Simulation summary

1. zinc blende boron monophosphide, Si interstitial, in the q = +2 charge state: DFT-PBEsol (remark: from a small supercell, whose images affect the defect strongly) distance between Si and its 4 nearest B neighbours 2.01 Å, distance between Si and its 6 nearest P neighbours 2.40 Å
2. cubic boron monoarsenide, Si interstitial, in the q = +2 charge state: DFT-PBEsol (remark: from a small supercell, whose images affect the defect strongly) distance between Si and its 4 nearest B neighbours 2.08 Å, k_stretch(Si–B) for the 4 nearest B atoms 5.2 eV/Å², distance between Si and its 6 nearest As neighbours 2.55 Å, k_stretch(Si–As) for the 6 nearest As atoms 5.8 eV/Å²